First-principles data

polar orthorhombic (Pca21) ZrO₂ with Ti on 6.25% of the cation sites, (111) film, equibiaxial strain 0%, one SQS realization, cell contents Zr₃₀Ti₂O₆₄ by DFT (LDA) (remark: not checked against measurements) => direction-averaged clamped-strain static permittivity 26.4, static dielectric constant perpendicular to the film plane at constant strain 26.3, mean optical dielectric constant 5.64, static dielectric tensor component ε11 at fixed strain, with 1 along the long axis a 22.7, ε22^S (static) 29.1, polar-axis (c) static dielectric constant, strain-clamped 27.4
polar orthorhombic (Pca21) ZrO₂ with Nd on 6.25% of the cation sites and compensating vacancies on 1.56% of the O sites, (111) film, equibiaxial strain 0%, one SQS realization, cell contents Zr₃₀Nd₂O₆₃ by DFT (LDA) (remark: not checked against measurements) => direction-averaged clamped-strain static permittivity 25.5, static dielectric constant perpendicular to the film plane at constant strain 25.6, mean optical dielectric constant 5.43, static dielectric tensor component ε11 at fixed strain, with 1 along the long axis a 21.5, ε22^S (static) 27.0, polar-axis (c) static dielectric constant, strain-clamped 28.2
In-substituted m-phase ZrO₂ (P21/c) with an In cation fraction of 6.25% and a compensating O-vacancy fraction of 1.56%, on a (001) polar-phase template at +2% epitaxial strain, in its own energetically favored orientation, one Zr₃₀In₂O₆₃ quasirandom configuration by r²SCAN+rVV10 (remark: not checked against measurements) => direction-averaged clamped-strain static permittivity 19.3, εzz(0) at fixed strain, z along the film normal, long and twofold axes perpendicular to z 21.7, mean optical dielectric constant 4.80, lowest principal static dielectric constant at constant strain 16.2, middle eigenvalue of the static dielectric tensor at fixed strain 19.9, highest principal static relative permittivity at constant strain 21.7
polar orthorhombic (Pca21) ZrO2 with La on 6.25% of the cation sites and compensating vacancies on 1.56% of the O sites, (111) film at +2% biaxial strain, one quasi-random Zr30La2O63 cell by r²SCAN+rVV10 (remark: not checked against measurements) => direction-averaged clamped-strain static permittivity 30.8, static dielectric constant perpendicular to the film plane at constant strain 29.6, mean optical dielectric constant 5.00, static dielectric tensor component ε11 at fixed strain, with 1 along the long axis a 23.7, ε22^S (static) 30.9, polar-axis (c) static dielectric constant, strain-clamped 37.8
t-Hf₀.₅Zr₀.₅O₂:Gd (P42/nmc) with 6.25% Gd on the cation sublattice and 1.56% charge-compensating V_O on the O sublattice, on a (001) polar-phase template at -3% epitaxial strain, in its own energetically favored orientation, one Hf₁₅Zr₁₅Gd₂O₆₃ quasirandom configuration by r²SCAN+rVV10 (remark: this method missed its lab check) => direction-averaged clamped-strain static permittivity 40.6, through-thickness static dielectric constant κ at constant strain, for a film with its fourfold axis along the normal 20.4, lowest principal static dielectric constant at constant strain 20.4, middle eigenvalue of the static dielectric tensor at fixed strain 47.9, highest principal static relative permittivity at constant strain 53.5
tetragonal (P42/nmc) HfO2 with Ti on 6.25% of the cation sites, clamped to the polar phase's (111) plane at -2% biaxial strain, in its own lowest orientation, one quasi-random Hf30Ti2O64 cell by r²SCAN+rVV10 (remark: this method missed its lab check; the tetragonal cell is distorted, and is tetragonal only on average) => direction-averaged clamped-strain static permittivity 23.4, static relative permittivity perpendicular to the film plane, strain held fixed, 4-fold axis inclined about 55° to the normal 17.6, lowest principal static dielectric constant at constant strain 15.9, middle eigenvalue of the static dielectric tensor at fixed strain 20.6, highest principal static relative permittivity at constant strain 33.6
polar orthorhombic (Pca21) ZrO2 with Pb on 6.25% of the cation sites and compensating vacancies on 3.12% of the O sites, stress-free, one quasi-random Zr30Pb2O62 cell by DFT-PBEsol => direction-averaged clamped-strain static permittivity 27.4, static dielectric tensor component ε11 at fixed strain, with 1 along the long axis a 24.3, ε22^S (static) 28.3, polar-axis (c) static dielectric constant, strain-clamped 29.5
polar orthorhombic (Pca21) HfO2 with Y on 6.25% of the cation sites, Gd on 6.25% of the cation sites and compensating vacancies on 3.12% of the O sites, stress-free, one quasi-random Hf28Y2Gd2O62 cell by DFT-PBEsol => direction-averaged clamped-strain static permittivity 23.2, static dielectric tensor component ε11 at fixed strain, with 1 along the long axis a 20.3, ε22^S (static) 23.8, polar-axis (c) static dielectric constant, strain-clamped 25.4
tetragonal (P42/nmc) ZrO2 with Er on 6.25% of the cation sites and compensating vacancies on 1.56% of the O sites, clamped to the polar phase's (001) plane at +2% biaxial strain, in its own lowest orientation, one quasi-random Zr30Er2O63 cell by r²SCAN+rVV10 (remark: this method missed its lab check; the tetragonal cell is distorted, and is tetragonal only on average) => direction-averaged clamped-strain static permittivity 39.3, static permittivity normal to the film at fixed strain, with its fourfold axis in the film's plane 35.0, lowest principal static dielectric constant at constant strain 18.5, middle eigenvalue of the static dielectric tensor at fixed strain 32.2, highest principal static relative permittivity at constant strain 67.3
polar orthorhombic (Pca21) ZrO2 with Ba on 3.12% of the cation sites and Ta on 6.25% of the cation sites, stress-free, one quasi-random Zr29Ta2BaO64 cell by r²SCAN+rVV10 => direction-averaged clamped-strain static permittivity 26.5, static dielectric tensor component ε11 at fixed strain, with 1 along the long axis a 22.8, ε22^S (static) 29.1, polar-axis (c) static dielectric constant, strain-clamped 27.6
tetragonal (P42/nmc) HfO2 with Gd on 3.12% of the cation sites and Ta on 3.12% of the cation sites, stress-free, one quasi-random Hf30GdTaO64 cell by r²SCAN+rVV10 (remark: this method missed its lab check; the cell is held, and may deform if free; linear only in small fields; the atoms moved further after the cell was relaxed, which leaves some stress) => direction-averaged clamped-strain static permittivity 58.5, lowest principal static dielectric constant at constant strain 18.3, middle eigenvalue of the static dielectric tensor at fixed strain 75.6, highest principal static relative permittivity at constant strain 81.7
Ca/Nb co-doped tetragonal HfO₂ (P42/nmc) with 3.12% Ca and 6.25% Nb on the cation sites, relaxed lattice parameters and positions (zero stress), one Hf₂₉Nb₂CaO₆₄ SQS, no configurational averaging by r²SCAN+rVV10 (remark: this method missed its lab check; the tetragonal cell is distorted, and is tetragonal only on average) => direction-averaged clamped-strain static permittivity 28.5, lowest principal static dielectric constant at constant strain 22.4, middle eigenvalue of the static dielectric tensor at fixed strain 30.5, highest principal static relative permittivity at constant strain 32.7
monoclinic (P21/c) ZrO2 with Nd on 6.25% of the cation sites and compensating vacancies on 1.56% of the O sites, stress-free, one quasi-random Zr30Nd2O63 cell by r²SCAN+rVV10 => direction-averaged clamped-strain static permittivity 20.2, lowest principal static dielectric constant at constant strain 16.7, middle eigenvalue of the static dielectric tensor at fixed strain 21.2, highest principal static relative permittivity at constant strain 22.7
rutile TiO₂ with 1 Ti replaced by La and 1 O by F in a supercell of 8 formula units, lowest-energy ordering found, stress-free lattice, symmetry P1, ideal rutile axes chosen so that a ≤ b, single domain, mechanically clamped response at 0 K by r²SCAN+rVV10 with PBEsol's Born charges and ε∞ (remark: this method missed its lab check; the rutile cell is partly reconstructed; the cell is polar, so this may be a frozen ferroelectric's response; undoped rutile TiO2 comes out much too soft) => directionally averaged static relative permittivity εr 39.1, static dielectric tensor component εaa 32.2, static εr along b 33.1, static dielectric tensor component εcc 51.9
tetragonal (P42/nmc) ZrO2 with Y on 3.12% of the cation sites, Sc on 3.12% of the cation sites and compensating vacancies on 1.56% of the O sites, stress-free, one quasi-random Zr30YScO63 cell by DFT (LDA) (remark: the same calculation in r2SCAN+rVV10 missed its lab check) => direction-averaged clamped-strain static permittivity 37.3, lowest principal static dielectric constant at constant strain 21.9, middle eigenvalue of the static dielectric tensor at fixed strain 43.3, highest principal static relative permittivity at constant strain 46.9
KTaO₃ in its perovskite form, monodomain I4cm phase under -3% (001) epitaxial strain, pseudocubic axes chosen so that a ≤ b, 0 K, lattice vectors fixed by DFT (LDA) (remark: the same calculation in r2SCAN+rVV10 missed its lab check; functionals give different space groups; the cell is polar, so this may be a frozen ferroelectric's response; the soft mode is very sensitive to the pseudopotentials) => directionally averaged static relative permittivity εr 33.9, static out-of-plane permittivity 25.0, static dielectric tensor component εaa 38.4, static εr along b 38.4, static dielectric tensor component εcc 25.0